DFT results

According to r2SCAN meta-GGA, Ca1 Ni8 Sn4 Sr1 (I422) has a mean Bader basin volume V_Bader of Sr of 18.1 Å3, a mean Bader basin volume V_Bader of Ca of 14.2 Å3, a mean Bader basin volume V_Bader of Ni of 14.4 Å3 and a mean Bader basin volume V_Bader of Sn of 21.2 Å3.

According to r2SCAN+U, F5 Ni1 Ru1 (C2/c) has a mean Bader basin volume V_Bader of Ni of 10.3 Å3, a mean Bader basin volume V_Bader of Ru of 13.1 Å3 and a mean Bader basin volume V_Bader of F of 14.3 Å3.

According to r2SCAN meta-GGA, Ag5 Mg1 Sr6 (Immm) has a mean Bader basin volume V_Bader of Sr of 22.2 Å3, a mean Bader basin volume V_Bader of Mg of 34.9 Å3 and a mean Bader basin volume V_Bader of Ag of 40.0 Å3.

According to r2SCAN+rVV10, As1 La4 S3 (I4/mmm) has a mean Bader basin volume V_Bader of La of 22.7 Å3, a mean Bader basin volume V_Bader of As of 33.3 Å3 and a mean Bader basin volume V_Bader of S of 28.8 Å3.

According to r2SCAN+U, In1 Mo1 O4 (Cmmm) has a mean Bader basin volume V_Bader of In of 11.3 Å3, a mean Bader basin volume V_Bader of Mo of 9.7 Å3 and a mean Bader basin volume V_Bader of O of 12.8 Å3.

According to r2SCAN meta-GGA, Mg2 Ni1 Pd1 (P4/mmm) has a mean Bader basin volume V_Bader of Mg of 5.4 Å3, a mean Bader basin volume V_Bader of Ni of 22.8 Å3 and a mean Bader basin volume V_Bader of Pd of 25.4 Å3.

At the r2SCAN meta-GGA level, Mg1 Rh3 Zn2 (P4/mmm) shows a mean Bader basin volume V_Bader of Mg of 5.0 Å3, a mean Bader basin volume V_Bader of Rh of 18.8 Å3 and a mean Bader basin volume V_Bader of Zn of 10.7 Å3.

At the r2SCAN meta-GGA level, Mo6 Nb2 Ti1 (P-1) shows a mean Bader basin volume V_Bader of Ti of 10.4 Å3, a mean Bader basin volume V_Bader of Nb of 15.1 Å3 and a mean Bader basin volume V_Bader of Mo of 17.4 Å3.

At the r2SCAN meta-GGA level, Ni11 Sc3 Si4 (P6_3/mmc) shows a mean Bader basin volume V_Bader of Sc of 9.9 Å3, a mean Bader basin volume V_Bader of Ni of 12.8 Å3 and a mean Bader basin volume V_Bader of Si of 13.0 Å3.

According to r2SCAN meta-GGA, Rh9 Sc1 Zr2 (P4/mmm) has a mean Bader basin volume V_Bader of Sc of 9.3 Å3, a mean Bader basin volume V_Bader of Zr of 11.7 Å3 and a mean Bader basin volume V_Bader of Rh of 16.4 Å3.

At the r2SCAN meta-GGA level, Ca2 Rh5 Si4 (Fmmm) shows a mean Bader basin volume V_Bader of Ca of 13.6 Å3, a mean Bader basin volume V_Bader of Rh of 21.1 Å3 and a mean Bader basin volume V_Bader of Si of 13.6 Å3.

According to r2SCAN+rVV10, I10 La6 Os1 (P-1) has a mean Bader basin volume V_Bader of La of 24.5 Å3, a mean Bader basin volume V_Bader of Os of 39.1 Å3 and a mean Bader basin volume V_Bader of I of 51.5 Å3.

According to r2SCAN+U, Ca1 F6 Fe1 Mn1 (P4_2nm) has a mean Bader basin volume V_Bader of Ca of 11.7 Å3, a mean Bader basin volume V_Bader of Mn of 10.2 Å3, a mean Bader basin volume V_Bader of Fe of 10.0 Å3 and a mean Bader basin volume V_Bader of F of 15.2 Å3.

According to r2SCAN+U, Ca2 Cu1 Ir1 O6 (C2/m) has a mean Bader basin volume V_Bader of Ca of 11.7 Å3, a mean Bader basin volume V_Bader of Cu of 9.3 Å3, a mean Bader basin volume V_Bader of Ir of 10.5 Å3 and a mean Bader basin volume V_Bader of O of 12.5 Å3.

According to r2SCAN+rVV10, Rb3 Sb2 Se6 Y1 (C2/m) has a mean Bader basin volume V_Bader of Rb of 28.3 Å3, a mean Bader basin volume V_Bader of Y of 15.6 Å3, a mean Bader basin volume V_Bader of Sb of 22.6 Å3 and a mean Bader basin volume V_Bader of Se of 36.5 Å3.

At the r2SCAN meta-GGA level, Al2 O12 Pb1 Se4 (P1) shows a mean Bader basin volume V_Bader of Pb of 22.4 Å3, a mean Bader basin volume V_Bader of Al of 3.2 Å3, a mean Bader basin volume V_Bader of Se of 14.7 Å3 and a mean Bader basin volume V_Bader of O of 14.0 Å3.

At the r2SCAN meta-GGA level, B2 Ca1 La1 Pd2 Pt6 (P6/mmm) shows a mean Bader basin volume V_Bader of Ca of 14.3 Å3, a mean Bader basin volume V_Bader of La of 18.6 Å3, a mean Bader basin volume V_Bader of Pd of 18.9 Å3, a mean Bader basin volume V_Bader of Pt of 19.3 Å3 and a mean Bader basin volume V_Bader of B of 6.2 Å3.

According to r2SCAN meta-GGA, Ag1 Ba1 Sr4 (P2_1/m) has a mean Bader basin volume V_Bader of Ba of 54.1 Å3, a mean Bader basin volume V_Bader of Sr of 47.8 Å3 and a mean Bader basin volume V_Bader of Ag of 62.8 Å3.

According to r2SCAN meta-GGA, Ba1 Ga1 Si1 Zn2 (I4mm) has a mean Bader basin volume V_Bader of Ba of 25.1 Å3, a mean Bader basin volume V_Bader of Zn of 17.7 Å3, a mean Bader basin volume V_Bader of Ga of 21.2 Å3 and a mean Bader basin volume V_Bader of Si of 23.8 Å3.

According to r2SCAN meta-GGA, Nb3 Ti3 Zr1 (P2_1/m) has a mean Bader basin volume V_Bader of Zr of 17.0 Å3, a mean Bader basin volume V_Bader of Ti of 13.8 Å3 and a mean Bader basin volume V_Bader of Nb of 23.4 Å3.

According to r2SCAN meta-GGA, Ag3 Cl6 Zn1 (Cmc2_1) has a mean Bader basin volume V_Bader of Ag of 19.5 Å3, a mean Bader basin volume V_Bader of Zn of 12.8 Å3 and a mean Bader basin volume V_Bader of Cl of 27.1 Å3.

At the r2SCAN meta-GGA level, Al12 Ge1 Mg16 (R3m) shows a mean Bader basin volume V_Bader of Mg of 8.2 Å3, a mean Bader basin volume V_Bader of Al of 34.1 Å3 and a mean Bader basin volume V_Bader of Ge of 29.0 Å3.

According to r2SCAN meta-GGA, Co5 Ga4 V1 (P4/mmm) has a mean Bader basin volume V_Bader of V of 9.5 Å3, a mean Bader basin volume V_Bader of Co of 12.3 Å3 and a mean Bader basin volume V_Bader of Ga of 11.7 Å3.

According to r2SCAN meta-GGA, Ir1 Pd1 Pt1 Ru1 (P4mm) has a mean Bader basin volume V_Bader of Ru of 12.6 Å3, a mean Bader basin volume V_Bader of Ir of 15.0 Å3, a mean Bader basin volume V_Bader of Pd of 14.1 Å3 and a mean Bader basin volume V_Bader of Pt of 16.1 Å3.